compound & symmetry & case & method & remark & result \\
\hline
YCo$_{0.25}$Si$_{0.75}$ & Cmcm & random-alloy phase & DFT (r2SCAN) & - & mean sizes of spin moments in atomic spheres (Co) 1.43 μB \\
Hf0.857Cr0.143Se2 & P-3m1 & random alloy & r2SCAN+rVV10 & - & mean sizes of spin moments in atomic spheres (Cr) 2.86 μB \\
Cr$_{0.033}$B$_{0.967}$As & F$\bar{4}$3m & random-alloy phase & DFT (r2SCAN) & - & mean sizes of spin moments in atomic spheres (Cr) 2.59 μB \\
Ir$_{0.25}$V$_{0.75}$O$_2$ & Pmma & random-alloy phase & r2SCAN+U & The cell didn't keep the structure that is given, since the atoms of one kind of site moved 0.10 Å together, so its values are those of a distorted form & mean sizes of spin moments in atomic spheres (Ir) 0.14 μB; mean sizes of spin moments in atomic spheres (V) 0.87 μB; mean sizes of spin moments in atomic spheres (O) 0.05 μB \\
Mo$_{0.238}$Sn$_{0.762}$S$_2$ & P$\bar{3}$m1 & random-alloy phase & r2SCAN+rVV10 & - & mean sizes of spin moments in atomic spheres (Mo) 0.47 μB \\
Mo$_{0.367}$Ga$_{0.633}$As & F$\bar{4}$3m & random-alloy phase & DFT (r2SCAN) & The cell didn't keep the structure that is given, since its atoms moved up to 1.0 Å from their sites, so its values are those of a distorted form & mean sizes of spin moments in atomic spheres (Mo) 0.32 μB \\
Cr0.5Ta0.5B2 & P6/mmm & random alloy & DFT (r2SCAN) & - & mean sizes of spin moments in atomic spheres (Cr) 2.28 μB \\
Mn$_{0.25}$Cr$_{0.75}$B$_4$ & Pnnm & random-alloy phase & DFT (r2SCAN) & - & mean sizes of spin moments in atomic spheres (Cr) 0.10 μB; mean sizes of spin moments in atomic spheres (Mn) 0.44 μB \\
V$_{0.5}$Hf$_{0.5}$N & Fm$\bar{3}$m & random-alloy phase & DFT (r2SCAN) & - & mean sizes of spin moments in atomic spheres (V) 1.58 μB \\
YCr0.75Mn0.25O3 & Pnma & random alloy & r2SCAN+U & - & mean sizes of spin moments in atomic spheres (Cr) 2.36 μB; mean sizes of spin moments in atomic spheres (Mn) 3.25 μB \\
Fe$_{0.062}$Cd$_{0.938}$Se & P6$_3$mc & random-alloy phase & r2SCAN+rVV10 & - & mean sizes of spin moments in atomic spheres (Fe) 3.37 μB \\
Co$_2$FeGa$_{0.25}$Si$_{0.75}$ & Fm$\bar{3}$m & random-alloy phase & DFT (r2SCAN) & - & mean sizes of spin moments in atomic spheres (Co) 1.48 μB; mean sizes of spin moments in atomic spheres (Fe) 3.05 μB \\
ScMn$_{0.5}$Ru$_{1.5}$ & P6$_3$/mmc & random-alloy phase & DFT (r2SCAN) & - & mean sizes of spin moments in atomic spheres (Sc) 0.07 μB; mean sizes of spin moments in atomic spheres (Ru) 0.13 μB; mean sizes of spin moments in atomic spheres (Mn) 3.27 μB \\
GdCr$_{0.5}$Ti$_{0.5}$O$_3$ & Pnma & random-alloy phase & r2SCAN+U & - & mean sizes of spin moments in atomic spheres (Gd) 6.84 μB; mean sizes of spin moments in atomic spheres (Cr) 2.43 μB; mean sizes of spin moments in atomic spheres (Ti) 0.65 μB \\
V$_3$Ge$_{0.25}$Ga$_{0.75}$ & Pm$\bar{3}$n & random-alloy phase & DFT (r2SCAN) & - & mean sizes of spin moments in atomic spheres (V) 1.16 μB \\
Ni$_{0.125}$Mg$_{0.875}$S & Fm$\bar{3}$m & random-alloy phase & DFT (r2SCAN) & - & mean sizes of spin moments in atomic spheres (Ni) 1.48 μB \\
Mn$_{0.5}$Fe$_{0.5}$Pd & P4/mmm & random-alloy phase & DFT (r2SCAN) & - & mean sizes of spin moments in atomic spheres (Fe) 3.30 μB; mean sizes of spin moments in atomic spheres (Mn) 4.08 μB; mean sizes of spin moments in atomic spheres (Pd) 0.36 μB \\
V$_{0.067}$B$_{0.933}$N & P6$_3$/mmc & random-alloy phase & r2SCAN+rVV10 & - & mean sizes of spin moments in atomic spheres (V) 0.72 μB \\
MnGa$_{0.5}$Ir$_{0.5}$ & P4/mmm & random-alloy phase & DFT (r2SCAN) & - & mean sizes of spin moments in atomic spheres (Mn) 3.73 μB \\
LaTiCrAl20 & Fd-3m & random alloy & DFT (r2SCAN) & - & mean sizes of spin moments in atomic spheres (Cr) 1.60 μB \\
CaFe$_{0.75}$V$_{0.25}$O$_3$ & Pnma & random-alloy phase & r2SCAN+U & - & mean sizes of spin moments in atomic spheres (Fe) 3.61 μB; mean sizes of spin moments in atomic spheres (V) 0.08 μB; mean sizes of spin moments in atomic spheres (O) 0.08 μB \\
Ga1.75Rh0.25Se3 & Cc & random alloy & DFT (r2SCAN) & - & mean sizes of spin moments in atomic spheres (Rh) 0.31 μB \\
La$_2$NiPt$_{0.5}$Ti$_{0.5}$O$_6$ & P2$_1$/c & random-alloy phase & r2SCAN+U & - & mean sizes of spin moments in atomic spheres (Ni) 1.68 μB \\
Ta$_{0.5}$Ti$_{0.5}$Fe$_2$ & P6$_3$/mmc & random-alloy phase & DFT (r2SCAN) & - & mean sizes of spin moments in atomic spheres (Ti) 0.94 μB; mean sizes of spin moments in atomic spheres (Ta) 0.40 μB; mean sizes of spin moments in atomic spheres (Fe) 2.48 μB \\
CuMo$_{0.625}$W$_{0.375}$O$_4$ & P$\bar{1}$ & random-alloy phase & DFT (r2SCAN) & - & mean sizes of spin moments in atomic spheres (Cu) 0.66 μB \\
Gd$_{1.5}$In$_{0.5}$O$_3$ & Ia$\bar{3}$ & random-alloy phase & DFT (r2SCAN) & - & mean sizes of spin moments in atomic spheres (Gd) 6.84 μB \\
CaAl$_{1.5}$Cr$_{0.5}$O$_4$ & Pnma & random-alloy phase & r2SCAN+U & - & mean sizes of spin moments in atomic spheres (Cr) 2.42 μB \\
SrCaCuO$_3$ & Immm & random-alloy phase & DFT (r2SCAN) & - & mean sizes of spin moments in atomic spheres (Cu) 0.47 μB \\
Mn1.25V3.75SiB2 & I4/mcm & random alloy & DFT (r2SCAN) & - & mean sizes of spin moments in atomic spheres (Mn) 2.07 μB; mean sizes of spin moments in atomic spheres (V) 0.16 μB \\
Cr$_{0.125}$Zn$_{0.875}$O & P6$_3$mc & random-alloy phase & DFT (r2SCAN) & - & mean sizes of spin moments in atomic spheres (Cr) 2.79 μB \\
La$_{0.25}$Ca$_{0.75}$VO$_3$ & Pnma & random-alloy phase & r2SCAN+U & - & mean sizes of spin moments in atomic spheres (V) 0.94 μB \\
Cu$_2$Zn$_{0.75}$Fe$_{0.25}$SiS$_4$ & Pmn2$_1$ & random-alloy phase & DFT (r2SCAN) & - & mean sizes of spin moments in atomic spheres (Fe) 3.21 μB \\